Calculated properties

[PBEsol on r²SCAN geometries] hexagonal zirconium diboride in P6/mmm, point defect Sc_Zr, Δμ_i ≤ 0 and vacancy E_f ≥ 0 as the only bounds on the rich limits, no limits from other compounds (remark: not checked against measurements; may not be converged with the cell's size): solution energy (Zr-rich, Sc from bulk Sc) = 0.14 eV, solution energy (B-rich, Sc from bulk Sc) = -3.10 eV
[RPBE on r²SCAN geometries] cubic platinum dialuminide in Fm-3m, point defect Ir_Pt, Δμ_i ≤ 0 and vacancy E_f ≥ 0 as the only bounds on the rich limits, no limits from other compounds (remark: not checked against measurements): solution energy (Pt-rich, Ir from bulk Ir) = 0.54 eV, solution energy (Al-rich, Ir from bulk Ir) = -2.10 eV
[RPBE on r²SCAN geometries] tetragonal N5Ta4 in I4/m, point defect Bi_i (remark: not checked against measurements; it pushes an atom of Ta off its site): solution energy (against bulk Bi) = 7.70 eV
[r²SCAN+rVV10 on r²SCAN geometries] single interstitial Rh atom in a-GeS2, charge state 0, averaged over the lowest-energy site in each cell (remark: not checked against measurements; a learned potential made the glass; the guest binds to a flaw of the glass in some cells; the glass settled further in some cells): solution energy (against bulk Rh) = -0.18 eV, solution energy (against a free Rh atom) = -5.97 eV
[rev-vdW-DF2 on r²SCAN+rVV10 geometries] a-Nb2O5, one H2O molecule, most stable location in one simulation box, center-to-nearest-atom distance in undisturbed glass: 2.37 Å, shortest contact: H···O 1.82 Å (remark: not checked against measurements; a learned potential made the glass; for the intact gas, which may also react with the glass): solution energy (from the free gas, negative if bound) = -0.76 eV
[rev-vdW-DF2 on r²SCAN+rVV10 geometries] a-Hf2Si2O5N2, one H2O molecule, most stable location in one simulation box, center-to-nearest-atom distance in undisturbed glass: 2.45 Å, shortest contact: H···O 1.98 Å (remark: not checked against measurements; a learned potential made the glass; for the intact gas, which may also react with the glass): solution energy (from the free gas, negative if bound) = -1.12 eV
[r²SCAN+rVV10 on r²SCAN geometries] single interstitial Mo atom in a-SrTiO3, charge +5, Fermi level at the gap centre, ⟨lowest-energy site⟩ averaged over the simulation cells (remark: not checked against measurements; a learned potential made the glass): solution energy (against bulk Mo) = -0.81 eV, solution energy (against a free Mo atom) = -6.80 eV
[RPBE on r²SCAN geometries] hexagonal palladium silicide in P-62m, point defect Co_i (remark: not checked against measurements): solution energy (against bulk Co) = 0.98 eV
[r²SCAN+rVV10 on r²SCAN geometries] single interstitial Mg atom in a-ZrO2, charge +2, Fermi level at the gap centre, ⟨lowest-energy site⟩ averaged over the simulation cells (remark: not checked against measurements; a learned potential made the glass): solution energy (against bulk Mg) = -4.22 eV, solution energy (against a free Mg atom) = -6.04 eV
[RPBE on r²SCAN geometries] trigonal tungsten semicarbide in P-31m, point defect Os_W, Δμ_i ≤ 0 and vacancy E_f ≥ 0 as the only bounds on the rich limits, no limits from other compounds (remark: not checked against measurements): solution energy (W-rich, Os from bulk Os) = 1.07 eV, solution energy (C-rich, Os from bulk Os) = 1.02 eV
[DD-PBE0 on r²SCAN geometries] single interstitial Mo atom in a-CaMgSi2O6, charge +4, Fermi level at the gap centre, ⟨lowest-energy site⟩ averaged over the simulation cells (remark: not checked against measurements; a learned potential made the glass): solution energy (against a free Mo atom) = -4.22 eV
[r2SCAN] CoSi2 in Fm-3m, Cr on Co's site, rich limits set by the pure elements or spontaneous vacancies, ignoring other compounds (remark: not checked against measurements): solution energy (Co-rich, Cr from bulk Cr) = 2.44 eV, solution energy (Si-rich, Cr from bulk Cr) = 1.21 eV